[optB88-vdW] InScY₆N₈ in C2/m: electron band mass = 0.27 m_0